Formula & Symmetry & Functional & Bulk modulus B0 [GPa] \\
\hline
CdZn2O3 & Cmc21 & r2SCAN+rVV10 & 139 \\